Computed values

According to PET-OMAD-S (machine-learned potential), Sc2NbB6 (P6/mmm) has a shear modulus (VRH average) of 202.4 GPa, an E_VRH of 455.1 GPa, an elastic modulus C11 of 515.5 GPa, an elastic modulus C12 of 34.52 GPa, an elastic modulus C13 of 98.67 GPa and an elastic modulus C33 of 336.8 GPa.